First-principles data

Calculations on an O atom (bonded to 1 In and 2 Zn; 2.97 Å from the defect) at an O vacancy holding two H (charge +2; as one H on metal and a hydroxyl; the missing O was bonded to 2 In and 1 Ga; nearest metals Ga at 1.8 Å, In at 2.1 Å, In at 3.0 Å, Ga at 3.7 Å and Ga at 3.7 Å) in InGaZnO₄ in the amorphous phase with LAK on r²SCAN geometries (remark: such values missed their lab check; a learned potential made the glass) yield a ¹⁷O quadrupolar coupling constant C_Q of 4.16 MHz.